First-principles data

## HfF4 (100) with one HfF4 unit added, reaction Hf(NH3)2* + 4 F* → HfF4(NH3)2(g) at the added Hf atom (originally bonded to 6 F), 1.52 nm² cell
HSE06-D3(BJ)//r2SCAN+rVV10 results
remark: not checked against measurements
E_des(etch product): 2.92 eV

## amorphous Al2O3 with 7.2 F per nm², reaction Al(CH3)3* → Al vacancy + Al(CH3)3(g) at a top Al atom (originally bonded to 2 O and 2 F), 1.11 nm² cell
HSE06-D3(BJ)//r2SCAN+rVV10 results
remark: not checked against measurements; a state may be metastable; one patch of a glass that a learned potential made; the surface is metastable, as it has a lower form
E_des(etch product): 1.54 eV

## α-AlF3(01-12) at the pentacoordinated surface site, reaction Al(NMe2)* + 2 F* → Al vacancy + AlF2(NMe2)(g) at a top Al atom (originally bonded to 5 F), 1.92 nm² cell
ωB97M-V//r2SCAN+rVV10 results
remark: not checked against measurements; a state may be metastable
E_des(etch product): 5.20 eV

## fluorinated monoclinic HfO2(-111), with 18.3 F per nm², reaction HfI* + 3 F* → Hf vacancy + HfF3I(g) at a top Hf atom (originally bonded to already come out onto the surface, 6.3 Å from its site, and has 6 F), in a rebuilt form of the surface, 1.31 nm² cell
ωB97M-V//r2SCAN+rVV10 results
remark: not checked against measurements; the surface has many rebuilt forms, and lower ones may exist; the surface is metastable, as it has a lower form
E_des(etch product): 2.90 eV